Calculated properties

| formula | system | method | remark | 0 K bond dissociation energy [eV] |
|---|---|---|---|---|
| reaction SiHClBr2(g) → SiHClBr(g) + Br(g) | - | r2SCAN-D4//ωB97X-D3(BJ) | not checked against measurements | 3.83 |
| dissociation of gaseous AuO into Au and O atoms | - | r2SCAN-D4//ωB97X-D3(BJ) | not checked against measurements; includes a large, rough spin-orbit shift | 2.66 |
| the gas-phase dissociation GaPhCl2 → GaPhCl + Cl | - | ωB97M-V//ωB97X-D3(BJ) | not checked against measurements | 4.42 |
| gas-phase dissociation AlMe2(OH) → AlMe2 + OH | - | CCSD(T)//ωB97X-D3(BJ) | not checked against measurements | 5.66 |
| gas-phase dissociation InMeEt → InEt + CH3 | - | ωB97M-V//ωB97X-D3(BJ) | not checked against measurements | 1.18 |
| the gas-phase dissociation AlH3(NCMe) → AlH3 + MeCN | NCMe: acetonitrile | ωB97M-V//ωB97X-D3(BJ) | not checked against measurements | 0.85 |
| the gas-phase dissociation NF2Br → NF2 + Br | - | PBE0-D3(BJ)//ωB97X-D3(BJ) | not checked against measurements | 0.95 |
| reaction C6F6(g) → C6F5(g) + F(g) | parent molecule: hexafluorobenzene | ωB97M-V//ωB97X-D3(BJ) | not checked against measurements | 5.30 |
| gas-phase dissociation NtBu → (CH3)2CN + CH3 | parent molecule: tert-butylnitrene | CCSD(T)//ωB97X-D3(BJ) | not checked against measurements | 0.76 |
| gas-phase dissociation MoMeCl → MoMe + Cl | - | B2GP-PLYP-D3(BJ)//ωB97X-D3(BJ) | not checked against measurements | 4.06 |
| reaction SeCl4(g) → SeCl3(g) + Cl(g) | - | B2GP-PLYP-D3(BJ)//ωB97X-D3(BJ) | not checked against measurements | 1.82 |
| the gas-phase dissociation BCl2(NH2) → BCl(NH2) + Cl | - | r2SCAN-D4//ωB97X-D3(BJ) | not checked against measurements | 5.03 |